Simulation summary

According to r2SCAN, TiCoSi [P-62m] (+2.4% uniaxial strain along [11-20], other dimensions held) (remark: without LO-TO splitting) has a highest phonon wavenumber at q = 0 (without LO–TO splitting) of 442 cm-1.

At the HSE06 level, HfNbRuZn [I4/mmm] (remark: without LO-TO splitting) shows a highest phonon wavenumber at q = 0 (without LO–TO splitting) of 221 cm-1.

According to HSE06+D3, GaOF [R3m] (at 6 GPa) (remark: without LO-TO splitting) has a highest phonon wavenumber at q = 0 (without LO–TO splitting) of 601 cm-1.

At the r2SCAN level, CaNi4O8 [R-3m] (-1.5% [0001] uniaxial strain, lateral dimensions fixed) (remark: without LO-TO splitting) shows a highest phonon wavenumber at q = 0 (without LO–TO splitting) of 643 cm-1.

At the PET-OMat-S (machine-learned potential) level, LaCo2GeSi [I4mm] (remark: without LO-TO splitting) shows a highest phonon wavenumber at q = 0 (without LO–TO splitting) of 369 cm-1.

At the PBEsol level, PbGe5 [P63mc] (remark: without LO-TO splitting) shows a highest phonon wavenumber at q = 0 (without LO–TO splitting) of 259 cm-1.

According to MACE-MPA-0 (machine-learned potential), Sc2BiSbO8 [Immm] (remark: without LO-TO splitting) has a highest phonon wavenumber at q = 0 (without LO–TO splitting) of 673 cm-1.

According to PBEsol, ZnHg3S2Te2 [R3m] (remark: without LO-TO splitting) has a highest phonon wavenumber at q = 0 (without LO–TO splitting) of 272 cm-1.